Calculated properties

* ordered Mg₀.₅Zn₀.₅Si₀.₅Ge₀.₅O₃ [R3], biaxial ε∥ = +1.5%, (0001) plane: PBE calculated lowest direct bandgap 3.240 eV
* Bi2Te3 [R-3m], -0.8% biaxial strain in the (0001) plane: HSE06@PBE calculated lowest direct bandgap 0.573 eV; vs experiment: unstrained Bi2Te3 (R-3m): smallest direct gap 0.18 eV
* ordered PbZr₀.₅Hf₀.₅O₃ [Pm]: HSE06@PBE calculated lowest direct bandgap 3.936 eV
* ordered In₀.₂₅Ga₀.₇₅Se [P3m1]: HSE06@PBE calculated lowest direct bandgap 1.398 eV
* ordered Hf₀.₇₅Ti₀.₂₅O₂ [Pmm2]: GW (G0W0 from PBE) calculated lowest direct bandgap 4.674 eV
* Sc₂O₃ [R3̄c], at 4 gigapascals: LAK calculated lowest direct bandgap 5.091 eV; vs experiment: Sc2O3 (cubic, Ia-3) at ambient pressure: band gap 6.0 eV
* BaSnP2O8 [C2/m], -4.5% uniaxial strain along [010]: PBE calculated lowest direct bandgap 3.850 eV; vs experiment: unstrained BaSnP2O8 (C2/m): optical gap 3.65 eV (UV absorption edge, UV-Vis absorption)
* InBP₂ [R3m], +2% (0001) biaxial strain, out-of-plane dimension fixed: PBE (remark: doubtful: the gap is so narrow that the bands may be crossed or inverted) calculated lowest direct bandgap 0.096 eV
* ordered Ga₀.₅Al₀.₅N [P3m1], uniaxially strained by +1.5% along [0001]: PBEsol calculated lowest direct bandgap 2.452 eV
* SnSi₅C₆ [P3m1], uniaxially strained by +1% along [0001]: PBE calculated lowest direct bandgap 2.322 eV
* ordered Cs₀.₇₅Rb₁.₂₅O [R3m]: HSE06+D3(BJ) calculated lowest direct bandgap 1.544 eV
* LaLuO₃ [P3m1]: HSE06@PBE calculated lowest direct bandgap 6.417 eV; vs experiment: LaLuO3 (perovskite, Pnma): optical gap 5.6 eV